formula & symmetry & case & theory & remark & total energy with respect to the Imm2 configuration with 67% unlike-atom pairs [meV atom⁻¹] \\
\hline
BiInSb2Te6 & C2, #5 & C2 order with 54% unlike pairs & TM & doubtful: it includes the strain energy of another functional's geometry & -1.788 \\
Fe5Ni4Si3 & Imm2 & Imm2 order with 83% unlike pairs & DFT (r2SCAN) & doubtful: it includes the strain energy of another functional's geometry & 165.4 \\